According to r2SCAN, Sn-alloyed polar Pca2₁ HfO2 with Sn on 6.25% of cation sites ((001) film with εxx = εyy = +2% in the film plane, one Hf30Sn2O64 SQS supercell, all polar units switched together via the tetragonal phase) (remark: not checked against measurements; the tetragonal structure is no minimum here, so the path may pass by others) has an energy of the reversed state relative to the start, with the dopants left in place of 1.6 meV per formula unit and a spontaneous polarization (half the charge switched along c) of 39.7 μC/cm².